Simulation summary

crystal & system & functional & remark & result \\
\hline
Hf(OiPr)4 adsorbed on dried amorphous SiO2, with strained, exposed Si and 1.4 free OH per nm² & non-dissociative adsorption, θ = 0.34 nm⁻² & r2SCAN+rVV10 & this method missed its lab check; one small patch, and a learned potential made the glass; counts from the monomer, though the vapour can be largely dimers; the surface is metastable, as it has a lower form; at best metastable, as a reacted form is lower in r2SCAN+rVV10 & adsorption energy, negative when adsorption is favourable -3.53 eV \\
a-InGaZnO4 (cooling rate 270 K/ps) & In atom (bonded to 5 O; 2.80 Å from the defect) at an O vacancy holding one H (charge -1; as H on metal; the missing O was bonded to 2 In and 1 Ga; nearest metals Zn at 1.5 Å, In at 1.9 Å, Zn at 2.1 Å, Zn at 2.6 Å and Ga at 3.0 Å) & DFT-r2SCAN & such values missed their lab check, which had only other elements; a learned potential made the glass; metals trap two of the electrons, and in HSE06 such forms are almost never as stable as charge +1; includes a lasting rearrangement of the glass & ¹¹⁵In quadrupole coupling C_Q (eQV_zz/h) 186 MHz; asymmetry parameter η of the electric field gradient tensor 0.31 \\
CH3CH(CH3)CH2CH(CH3)CH3* dissociation to CH3CH(CH3)CH2C(CH3)CH3* + H* at the (0001) surface of ruthenium & - & harmonic transition-state theory on rev-vdW-DF2 & this method missed its lab check on barriers & log10(kf/s⁻¹) at 200 °C 5.1; log10(kf/s⁻¹) at 300 °C 6.4; log10(kf/s⁻¹) at 400 °C 7.3; log10 of the reverse rate coefficient in s⁻¹ per surface site at 300 °C, for unit coverages of the reacting species 6.5; log10 of the reaction probability per incident gas molecule at 300 °C -3.3 \\